First-principles data

When the point defect C_Zn in zinc-blende ZnSe (space group F-43m) is calculated with r²SCAN (remark: this charge state isn't settled), the nearest-neighbor C-Se distance (charge state -2) is 1.80 angstrom and the C displacement from the ideal lattice site, charge state -2 is 2.84 angstrom.

When O interstitial near the amorphous Al2O3/amorphous InGa3Zn2O8 interface (4.4 Å into the amorphous InGa3Zn2O8 from interface 1, bonded to 1 In + 2 O at charge +2, bonded to 1 Ga + 1 In + 1 Zn at charge -2, Fermi level at the VBM of amorphous InGa3Zn2O8, against O2 molecules) is calculated with HISS (remark: one site in one model; the defect moves or rebonds away from this site; its depth differs with its charge; not checked against measurements), the defect formation energy E_f for q = -1 is 3.46 eV and the defect formation energy E_f for q = -2 is 5.22 eV.

We ran optB88-vdW//rev-vdW-DF2 on the reaction Ru(cymene)(chd)* → Ru(cyclo[CH2CHCHCHCHCH])(cymene)* + H* on Ru(10-15) precovered with 5.9 NH per nm² (1.69 nm² cell, chd: 1,3-cyclohexadiene, cymene: p-cymene) (remark: the same calculation in rev-vdW-DF2 missed its lab check on clean surfaces' barriers; the layer rearranges into a higher form than its reference, and a lower one may exist; an adsorbate's ring lies on the surface, and has nearly left its metal; an adsorbed state may be short-lived; the search may have missed a lower arrangement of the layer) and found that its intrinsic activation energy of the surface step, from the adsorbed reactant is 0.27 eV.

When a Ga atom (bonded to 4 O; 2.92 Å from the defect) at an O vacancy holding two H (charge +2; as one H on metal and a hydroxyl; the missing O was bonded to 1 In, 1 Ga and 1 Zn; nearest metals Ga at 2.0 Å, In at 2.2 Å, Zn at 2.2 Å, Ga at 3.2 Å and Ga at 3.8 Å) in amorphous 1:4:1 indium-gallium-zinc oxide is calculated with r²SCAN (remark: such values missed their lab check; a learned potential made the glass), the ⁷¹Ga quadrupole coupling constant (C_Q) is -12.6 MHz and the quadrupolar asymmetry parameter η_Q is 0.66.

We ran harmonic transition-state theory on optB88-vdW//rev-vdW-DF2 on the reaction CO* → C* + O* on Si-terminated NiSi2(111) precovered with 15.6 Si per nm² (1.15 nm² cell) (remark: the same calculation in rev-vdW-DF2 missed its lab check on clean surfaces' barriers; the surface itself rearranges; an adsorbed state may be short-lived; the barrier may be too high, as the path starts above the reactants' lowest state) and found that its lg(k_rev/s⁻¹) at 300 °C, site-normalised, unit coverages is 2.0.

When the (N_C + O_C) complex in cubic diamond (C) (net charge 0, electron spin 1/2, roughly Cs local symmetry) is calculated with DD-PBE0 on HSE06 geometries, the total spin population on the C atoms is 0.89 electrons, the total spin population on the N atoms is 0.01 electrons and the total spin population on the O atoms is 0.10 electrons.

We ran r2SCAN ΔSCF on an added N atom (bonded to 3 Ti at 2.01 to 2.34 Å, 2 Al at 2.07 to 2.09 Å and 1 Hf at 2.34 Å; 0.3 Å outside the electrode's outer plane) at interstitial N (0.3 Å outside the electrode's outer plane) in a stack of Ti3AlC(001)/a-HfO2/Ti3AlC(001) stack (remark: atoms' shifts narrowly missed their lab check; one small model of the interface; the stack's own moments are left out; the oxide's binding energies are probably too high) and found that its N 1s BE (vs. E_F, calibrated to one measured line) is 397.17 eV.

We ran r²SCAN on the (Ga_Zr + V_O) complex in monoclinic ZrO2 (space group P21/c) (global-minimum configuration found for each charge state) (remark: not checked against measurements) and found that its relaxation volume (charge state +1, electron reservoir at the VBM) is -3.8 Å³, its relaxation volume at charge +1, Fermi level at the bottom of the conduction band is -3.7 Å³, its biaxial strain coefficient of the formation energy ((001) plane, tensile strain positive) in charge state +1, Fermi energy at the valence-band maximum is 133 meV/% and its formation energy change per unit tensile strain under [100] uniaxial stress, q = +1, E_F at the valence band maximum is 39 meV/%.

When an individual Al atom on the (110) surface of Rh is calculated with PBEsol, the nearest Rh neighbor distance at the minimum-energy binding site is 2.43 angstrom, the h_ad at the global-minimum site (zero at the clean surface's outermost atom) is 1.14 angstrom, the Bader charge at the preferred adsorption site is 1.32 e and the magnitude of the adatom's Hirshfeld magnetic moment (spin only) at the lowest-energy site is 0.00 μB.

When the cleavage of the Si-N bond in Si(OH)3-NHSi(OH)3 (Si3N4 cluster model) by aqueous F⁻ in the presence of NH4⁺ (associative mechanism, 3 additional explicit waters, preformed etchant complex at 1 mol/L) is calculated with PBE0-D3(BJ)/SMD//B3LYP-D4 (remark: this method missed its lab check), the ΔG_RC relative to isolated reactants (T = 25 °C) is -4.0 kJ/mol, the Gibbs free energy of the first transition state (Si-F bond formation) relative to the separated reactants at 25 °C is 35.1 kJ/mol, the Gibbs free energy of the first intermediate (adduct) relative to the separated reactants at 25 °C is 18.9 kJ/mol, the G(TS2) − G(separated reactants) for H transfer at 25 °C is 29.9 kJ/mol, the ΔG(IM2) relative to isolated reactants (adduct, T = 25 °C) is -0.4 kJ/mol and the Gibbs free energy of TS3 (Si-N bond cleavage) relative to the separated reactants at 25 °C is 18.9 kJ/mol.

When one impact of a neutral 50 eV Ar atom on (2×1) O overlayer of 0.5 ML coverage on Mo(110), O in threefold hollows (incident at 75° from the normal, on a line that passes 1.74 Å from O 1.1 Å above the top and 1.92 Å from O 1.1 Å above the top, slab at 0 K, at the moment of the greatest force on the projectile) is calculated with r2SCAN+rVV10 on r2SCAN geometries (remark: not checked against measurements; one trajectory, not a mean), the potential energy relative to the slab at rest and the projectile at infinity is 7.16 eV.

We ran r2SCAN+rVV10 on a surface Ta atom (bonded to 10 Ta, and to Br of the adsorbate; level with the adsorbate-free surface's top heavy atom; one of 3 alike) beside reacted HBr (split into Br (on Ta) and H (on Ta)) on clean Ta(110) surface (adsorbed at an areal density of 0.81/nm²) (remark: other products may be lower) and found that its shortest Ta-Ta bond distance is 2.77 angstrom, its longest Ta-Ta bond distance is 3.53 angstrom and its length of the Ta-Br bond to the adsorbed species is 2.65 angstrom.

When a Ru atom (bonded to 10 C, and to Al of the surface) of intact adsorbed RuCp2 on bare amorphous Al2O3 (coverage 0.90 per nm²) is calculated with r2SCAN+rVV10 (remark: one small patch, and a learned potential made the glass; a bond of the surface opens), the distance from Ru to its nearest bonded C neighbour is 2.17 angstrom, the maximum Ru–C bond length is 2.23 angstrom, the Ru(adsorbate)-Al(surface) bond distance is 2.64 angstrom and the z coordinate relative to the highest non-hydrogen atom of the slab without adsorbate is 2.0 angstrom.

We ran HSE06 ΔSCF on r2SCAN+rVV10 geometries on a Mo atom (bonded to 2 O and 2 Cl, and to O of the surface) of intact adsorbed MoO2Cl2 on hydroxylated MgO(111), with 13.1 bridging OH per nm² (coverage 1.09 per nm²) (remark: its lab check passed, but had no case like this; its calibration, in a metal, may not carry over; a bond of the surface opens; less sure, as electrons probably drifted into a level that the hole pulls down; functionals disagree widely; less sure for a transition metal in a compound) and found that its binding energy E_b of the molybdenum 3d5/2 level with respect to the vacuum level of the surface without adsorbates (calibrated to one measured line) is 236.07 eV.

We ran ωB97M-V//ωB97X-D3(BJ) on the gas-phase ligand exchange SiF4 + AlI3 → SiF3I + AlFI2 (remark: not checked against measurements; the saddle lies below the separated products) and found that its ΔH‡ (298 K, singlet path, vs. separated reactants) is 37.6 kJ/mol.

We ran one-shot HSE06 on r2SCAN+rVV10 orbitals and geometries on a free-standing (01-11) film of 6 cation layers cut from hexagonal (P-3m1) La2O3 (indexed on a 3.9 × 3.9 × 6.1 Å cell, 2×1 cell, with 1 × (3 O replaced by 2 N) on each face per 55 Å² cell) (remark: not checked against measurements) and found that its surface energy σ (mean of both faces, relative to the crystal and free NH3 and H2O at 0 K) is 2.7 J m-2, its energy relative to the bulk hexagonal (P-3m1) phase and free NH3 and H2O at 0 K is 762.8 meV per cation, its ΔE_rxn for the bare film reacting with NH3 to release H2O, per 3 O exchanged for 2 N (negative = exothermic) is 6.853 eV and its ionization energy shift with respect to the bare film (referenced to the bulk band edge, average of both faces) is -0.79 eV.

When perovskite BaTiO3 with 2 Ba replaced by Ca and 2 Ti by Zr in a supercell of 8 formula units (Cm (No. 8), one SQS, σ_ij = 0) is calculated with HSE06 on r2SCAN+rVV10 geometries (remark: not checked against measurements; its symmetry isn't settled), the computed E_g is 4.0 eV.

When an O atom (bonded to 3 In; 2.81 Å from the defect) at an O vacancy holding one H (charge +1; as H on metal; the missing O was bonded to 1 In, 2 Ga and 1 Zn; nearest metals Ga at 1.8 Å, Zn at 1.8 Å, In at 2.2 Å, Ga at 2.9 Å and In at 3.7 Å) in amorphous 2:1:1 indium-gallium-zinc oxide is calculated with HSE06 on r2SCAN geometries (remark: such values missed their lab check; a learned potential made the glass; the sign means little, as η is near 1), the C_Q (e²qQ/h) of ¹⁷O is -2.70 MHz.

We ran r²SCAN on Cu-doped ZnTe (F-43m, 6.25% of Zn sites substituted, 1.1×10²¹ cm⁻³) (periodic impurity array (q = 0), undoped r2SCAN+rVV10 latt. params., w/o SOC) (remark: not checked against measurements) and found that its VBM position above E_F is 0.200 eV and its conduction band edge energy measured from the Fermi level is 1.929 eV.

We ran HSE06 on vacancy-compensated C-doped Hf0.5Zr0.5O2 (monoclinic, P21/c) with 3.12% C on anion sites and 3.12% vacancies on O sites (σ = 0, single SQS configuration, Hf16Zr16C2O60) (remark: not checked against measurements) and found that its computed E_g (counting any defect levels) is 3.7 eV.

We ran PBEsol + non-self-consistent spin-orbit coupling on rescaled r2SCAN geometries on a free-standing 1.36 nm diameter [010] nanowire of PdSi (space group Pnma) (34 atoms per repeat, as Pd17Si17, 300 K, current along the wire) (remark: not checked against measurements) and found that its ballistic conductance G with a rigid -0.2 eV shift of the Fermi level is 7.97 G₀, its ballistic conductance G with a rigid -0.1 eV shift of the Fermi level is 7.89 G₀, its ballistic conductance G with a rigid +0.1 eV shift of the Fermi level is 6.73 G₀ and its ballistic conductance G with a rigid +0.2 eV shift of the Fermi level is 7.22 G₀.

When the (Li_Zn + F_i) complex in InGaZnO4 (space group P2/m) (ordered-cation model, N↑ − N↓ equivalent to 2 μB at q = 0 and 1 μB at q = -1) is calculated with DD-r2SCAN (remark: the same atoms are lower as another defect; from an extrapolated curve; such values missed their lab check), the lattice relaxation energy in charge state 0, starting from the relaxed structure of charge state -1 is 1.29 eV and the Huang–Rhys S of the final charge state 0 after a vertical transition at the geometry of charge state -1 is 43.

We ran LAK on r2SCAN geometries on an O atom (bonded to 3 Ga; 2.86 Å from the defect) at an O vacancy holding one H (charge +1; as H on metal; the missing O was bonded to 2 Ga and 1 Zn; nearest metals Ga at 1.6 Å, Zn at 2.3 Å, Ga at 2.8 Å, Ga at 2.8 Å and Ga at 3.2 Å) in amorphous ternary oxide containing gallium and zinc in a mole ratio of 5 to 1 (remark: such values missed their lab check; a learned potential made the glass) and found that its C_Q (e²qQ/h) of ¹⁷O is 5.70 MHz.

We ran HSE06 on the (Al_Si + V_O) complex in zircon-type ZrSiO4 (charge +2, spin 1/2, about C1 symmetry, nucleus: Zr with 8 O at 2.10 to 2.28 Å, 2.24 Å from the atom with the most spin) (remark: the isotropic part lacks core polarization) and found that its ⁹¹Zr dipolar hyperfine term T (A∥ = a_iso + 2T) is 0.25 MHz.